First-principles data

tetragonal La₅PSb₄ (space group I4/mmm) was studied in GGA-PBEsol (remark: without LO-TO splitting), where its highest-frequency Γ mode without LO–TO splitting equals 234 cm⁻¹.

Within MACE-MPA-0 (machine-learned potential), rhombohedral Mn₂Fe₂Co (space group R3̄m) (remark: without LO-TO splitting) is found to have a highest-frequency Γ mode without LO–TO splitting of 242 cm⁻¹.

monoclinic TiGa₂F₈ (space group C2/m) was studied in PET-MAD-S 1.6 (machine-learned potential) (remark: without LO-TO splitting), where its highest-frequency Γ mode without LO–TO splitting equals 615 cm⁻¹.

Within MACE-MPA-0 (machine-learned potential), monoclinic HfTa₂Nb₂C₅ (space group C2/m) (remark: without LO-TO splitting) is found to have a highest-frequency Γ mode without LO–TO splitting of 643 cm⁻¹.

BZrN2Cl (space group I-4m2) was studied in PET-MAD-S 1.6 (machine-learned potential) (remark: without LO-TO splitting), where its highest-frequency Γ mode without LO–TO splitting equals 1696 cm⁻¹.

rhombohedral FePt₃Ni₃ (space group R3m) was studied in PET-OMat-S (machine-learned potential) (remark: without LO-TO splitting), where its highest-frequency Γ mode without LO–TO splitting equals 273 cm⁻¹.

orthorhombic Pd₆Cu₅Ge (space group Cmmm) was studied in PET-OMAD-S (machine-learned potential) (remark: without LO-TO splitting), where its highest-frequency Γ mode without LO–TO splitting equals 234 cm⁻¹.

Within PET-OMat-S (machine-learned potential), tetragonal SrMg₂PtSi (space group I4mm) (remark: without LO-TO splitting) is found to have a highest-frequency Γ mode without LO–TO splitting of 316 cm⁻¹.

Within r²SCAN, cubic Y₂FeGa₆ (space group Fm3̄m) (remark: without LO-TO splitting) is found to have a highest-frequency Γ mode without LO–TO splitting of 259 cm⁻¹.

Within MACE-MPA-0 (machine-learned potential), monoclinic HfNbCoSi₂ (space group C2/m) (remark: without LO-TO splitting) is found to have a highest-frequency Γ mode without LO–TO splitting of 455 cm⁻¹.

Within r²SCAN, hexagonal Y₂Fe₃Si (space group P6₃/mmc) (remark: doubtful; without LO-TO splitting) is found to have a highest-frequency Γ mode without LO–TO splitting of 258 cm⁻¹.

Within GGA-PBEsol, tetragonal TaPd₂ (space group I4/mmm) (remark: without LO-TO splitting) is found to have a highest-frequency Γ mode without LO–TO splitting of 218 cm⁻¹.

Within GGA-PBEsol, MgLaPd2Zn (space group I-4m2) (remark: without LO-TO splitting) is found to have a highest-frequency Γ mode without LO–TO splitting of 264 cm⁻¹.

Within PET-OMat-S (machine-learned potential), PtAg3Zn4 (space group P4/mmm) (remark: doubtful: it relaxed to a cell whose proportions differ from the given one's by over 8%; without LO-TO splitting) is found to have a highest-frequency Γ mode without LO–TO splitting of 184 cm⁻¹.

cubic Fr₂NiCl₆ (space group Fm3̄m) was studied in GGA-PBEsol (remark: without LO-TO splitting), where its highest-frequency Γ mode without LO–TO splitting equals 358 cm⁻¹.

orthorhombic CdHg₂S₃ (space group Imm2) was studied in Stillinger-Weber (force field) (remark: without LO-TO splitting), where its highest-frequency Γ mode without LO–TO splitting equals 362 cm⁻¹.